The reaction H(surface) + HBr(g) → Br(surface) + H2(g) on Ge(100)-(2×1), with one H on each dimer atom, after replacing 3.1 H per nm² by Br (1.28 nm² cell) was studied in (RPA+rSE)@PBEsol//r2SCAN+rVV10 (remark: r2SCAN+rVV10 missed its lab check on metals), where its mean ΔE_rxn from zero up to this coverage equals -0.93 eV.
The reaction H(surface) + HCl(g) → Cl(surface) + H2(g) on 4H-SiC(0001), with one H on each top Si atom, after replacing 9.2 H per nm² by Cl (0.98 nm² cell) was studied in HSE06//r2SCAN+rVV10 (remark: r2SCAN+rVV10 missed its lab check on metals; a rebuilt layer, which a real surface needn't reach; on the hexagonally stacked one of this polytype's two terraces), where its mean ΔE_rxn from zero up to this coverage equals -0.40 eV and its mean energy of reaction for raising the coverage from 6.1 per nm² to this value equals -0.02 eV.
The reaction OH(surface) + HBr(g) → Br(surface) + H2O(g) on GaN(10-10):OH,H (one OH per top Ga, one H per top N) with 2.0 OH nm⁻² → Br (0.99 nm² cell) was studied in rev-vdW-DF2//r2SCAN+rVV10 (remark: not checked against measurements), where its mean ΔE_rxn from zero up to this coverage equals -0.62 eV and its mean energy of reaction for raising the coverage from 1.0 per nm² to this value equals -0.59 eV.
The reaction 1/2 I2(g) → I(surface) on I-adsorbed Ru(0001) (θ = 1.3 I/nm², initially adsorbate-free surface) (0.76 nm² cell) was studied in r2SCAN+rVV10 (remark: this method missed its lab check), where its mean ΔE_rxn from zero up to this coverage equals -2.75 eV.